Computed values

rev-vdW-DF2 run on the reaction N2H4* → 2 NH2* on Rh(111) precovered with 9.9 CO per nm², 1.01 nm² cell (remark: not checked against measurements) finished: ΔE_rxn (species adsorbed separately) = -0.10 eV